Simulation summary

PdV₇Ge₄ (P-3m1); MACE-MPA-0 (machine-learned potential); lowest optical phonon at the zone centre (negative if imaginary) 43.03 cm⁻¹
C2H5N7O4 (P21/c), at 1.5 GPa; r2SCAN+D3(BJ); lowest optical phonon at the zone centre (negative if imaginary) 51.21 cm⁻¹
UBC (Cmcm), +2.4% biaxial strain in the (001) plane; r²SCAN; lowest optical phonon at the zone centre (negative if imaginary) 122.4 cm⁻¹
W₄PtGaS₈ (F-43m); PET-OMat-S (machine-learned potential); lowest optical phonon at the zone centre (negative if imaginary) -90.48 cm⁻¹
C₆H₄BClF₃PO₂ (C2/c); SevenNet-0+D3(BJ) (machine-learned potential); lowest optical phonon at the zone centre (negative if imaginary) 20.77 cm⁻¹
La₄Au₃Li (Pmm2); r²SCAN; lowest optical phonon at the zone centre (negative if imaginary) 11.51 cm⁻¹
CrTiCl₅ (Immm); PBEsol; lowest optical phonon at the zone centre (negative if imaginary) -84.72 cm⁻¹
TaNb5Co4Ni2 (Imm2); PET-OMat-S (machine-learned potential); lowest optical phonon at the zone centre (negative if imaginary) -56.27 cm⁻¹
AgIn₂AsSe₂ (I-4m2); WC; lowest optical phonon at the zone centre (negative if imaginary) 27.93 cm⁻¹
BaCaSbBr (R-3m); SevenNet-0 (machine-learned potential); lowest optical phonon at the zone centre (negative if imaginary) 36.56 cm⁻¹
ZrBi (P2₁3); HSE06; lowest optical phonon at the zone centre (negative if imaginary) 76.34 cm⁻¹
Ni₂PdIn₄ (R-3m); SevenNet-0 (machine-learned potential); lowest optical phonon at the zone centre (negative if imaginary) 64.00 cm⁻¹
Nb₃MoC₄ (I4/mmm); HSE06; lowest optical phonon at the zone centre (negative if imaginary) 147.3 cm⁻¹
LiTiCoSn (F-43m); LDA; lowest optical phonon at the zone centre (negative if imaginary) 215.3 cm⁻¹
In2GaN3 (P-4m2); GFN1-xTB (tight binding); lowest optical phonon at the zone centre (negative if imaginary) 52.60 cm⁻¹
Ba₃As₂S₈ (P-3m1); PBEsol; lowest optical phonon at the zone centre (negative if imaginary) -57.17 cm⁻¹; onset of strong absorption (10 per μm) 2.846 eV; reflectance at 589 nm 23.26 %; refractive index at 589 nm 2.846; extinction coefficient at 589 nm 0.204; refractive index at 193 nm 2.074